Calculated properties

We ran DFT-PBEsol on the magnesium scandium aluminum telluride MgScAlTe4 (I-4, no. 82) (-0.5% uniaxial strain parallel to [110]) and found that its electron band mass is 0.50 m0.
When akimotoite (MgO3Si) ((11-20) biaxial strain, ε = +3%) is calculated with mBJ, the strong optical absorption onset E_onset at 10 μm⁻¹ is 8.514 eV, the optical reflectivity at a wavelength of 589 nm is 5.577 %, the index of refraction at 589 nm is 1.618, the extinction coefficient at 589 nm is 0.000, the index of refraction at 193 nm is 1.742 and the extinction coefficient at 193 nm is 0.000. In the lab, unstrained MgO3Si (phase not stated) shows a refractive index of 1.65 (at 589 nm).
When c-S2Ti (applied [001]–[110] shear of +3.38%) is calculated with AM05, the optical reflectivity at a wavelength of 589 nm is 38.79 %, the index of refraction at 589 nm is 2.283, the extinction coefficient at 589 nm is 2.035, the index of refraction at 193 nm is 1.035 and the extinction coefficient at 193 nm is 1.770. Experimentally, unstrained S2Ti (P-3m1) has a refractive index of 3.79 (at 589 nm, only one index listed).
We ran DFT-r2SCAN on the Ti-Zn-Ga compound Ti2ZnGa3 (Cmmm, no. 65) (-1.5% uniaxial strain parallel to [100]) and found that its mean atomic volume is 15 Å³/atom.